Computed values

* beta-Si3N4 (P63/m), C on Si's site next to Ti on Si's site, charge 0: r²SCAN (remark: such values missed their lab check) initial-state N 1s binding-energy shift from the perfect crystal (one atom 0.8 Å from the defect's centre) 0.42 eV, initial-state N 1s binding-energy shift from the perfect crystal (one atom 2.2 Å from the defect's centre, the lower in value of 2 sorts there) -0.19 eV, initial-state N 1s binding-energy shift from the perfect crystal (mean over 2 atoms 2.2 Å from the defect's centre, the higher in value of 2 sorts there) 0.64 eV, initial-state Si 2p binding-energy shift from the perfect crystal (one atom 2.5 Å from the defect's centre) 0.20 eV, initial-state N 1s binding-energy shift from the perfect crystal (one atom 2.8 Å from the defect's centre) 0.59 eV, initial-state N 1s binding-energy shift from the perfect crystal (mean over 2 atoms 3.0 Å from the defect's centre) -0.40 eV
* hexagonal BN, magnesium dopant on a boron site adjacent to a magnesium dopant on a boron site, at the measured lattice, charge -2: r²SCAN (remark: such values missed their lab check) initial-state N 1s binding-energy shift from the perfect crystal (one atom 3.1 Å from the defect's centre, the lower in value of 2 sorts there) -3.47 eV, initial-state N 1s binding-energy shift from the perfect crystal (one atom 3.1 Å from the defect's centre, the higher in value of 2 sorts there) -1.71 eV, initial-state N 1s binding-energy shift from the perfect crystal (one atom 3.6 Å from the defect's centre) -2.00 eV
* aluminum nitride (AlN), native nitrogen interstitial adjacent to a hafnium dopant on an aluminum site, charge 0: r²SCAN (remark: such values missed their lab check) initial-state N 1s binding-energy shift from the perfect crystal (one atom 3.1 Å from the defect's centre, the higher in value of 2 sorts there) -0.31 eV, initial-state N 1s binding-energy shift from the perfect crystal (one atom 3.5 Å from the defect's centre) -0.39 eV, initial-state N 1s binding-energy shift from the perfect crystal (one atom 3.8 Å from the defect's centre, the lower in value of 2 sorts there) -0.31 eV, initial-state N 1s binding-energy shift from the perfect crystal (one atom 3.8 Å from the defect's centre, the higher in value of 2 sorts there) 0.60 eV, initial-state N 1s binding-energy shift from the perfect crystal (one atom 3.9 Å from the defect's centre) 0.07 eV